At the WC level, Ag2InGaO4 in P2/c (2 + 2 superlattice) (remark: doubtful) shows a directionally averaged hole effective mass (harmonic mean) of 0.759 m_0.
At the LDA level, rhombohedral Cu5Sn in R32 (remark: doubtful: it includes the strain energy of another functional's geometry) shows a heat of formation of 0.03 eV/atom.
At the PBEsol level, trigonal CoIr2Si2 in P-3m1 shows a compression modulus of 247 GPa.
At the PBEsol level, monoclinic Ba3Ca3S5 in C2/m (2/2 SL) shows a heat of formation of -1.90 eV/atom.
At the r2SCAN level, rhombohedral Ta3Nb3GaPt in R3 (1/1 SL) shows a heat of formation of -0.32 eV/atom.
At the HSE06 level, orthorhombic Ag2SiTeSe2 in Cmc2_1 shows a heat of formation of -0.30 eV/atom.
According to PET-OMat-S (machine-learned potential), orthorhombic Rh5Sn in Cmmm has an average volume per atom of 15.0 Å³ per atom.
According to r2SCAN, RhCo4 in C2/m has a net magnetic moment μ of 1.65 μB/atom.
According to HSE06, tetragonal FrCsPtH2 in I4mm (3/3 SL) has a computed bandgap energy of 2.08 eV.
At the OFR2 level, monoclinic GePoTe in P2_1/m shows a near-Fermi-level density of states (DOS, window half-width ≈ 0.4 eV) of 0.449 states/eV per atom.
According to r2SCAN-L, CuNiAlB2 in Cmmm (1 + 1 superlattice) has a near-Fermi-level density of states (DOS, window half-width ≈ 0.4 eV) of 0.281 states/eV per atom.
According to HSE06, trigonal Sc3Bi2Te in P-3m1 has a heat of formation of -1.00 eV/atom.
According to SCAN, orthorhombic Hf2ZrScNb4 in Cmm2 (1/1 SL) has a computed bandgap energy of 0.00 eV.
At the PET-OMat-S (machine-learned potential) level, NbMnNi2 in I4/mmm shows an average volume per atom of 12.9 Å³ per atom.
According to optB88-vdW, tetragonal SrNi2GaSi in P4/nmm has a near-Fermi-level density of states (DOS, window half-width ≈ 0.4 eV) of 0.670 states/eV per atom.
According to PBEsol, rock-salt PbSe in Fm-3m has a lattice parameter a of 6.102 Å, a density of 8.368 g/cm3, an average nearest-neighbour interatomic distance of 3.051 Å and a mean interatomic distance between selenium and its 6 nearest neighbouring atoms of 3.051 Å. Experiment gives PbSe (Fm-3m) a = 6.15 Å (300 K) and a density of 8.15 g/cm³ (300 K).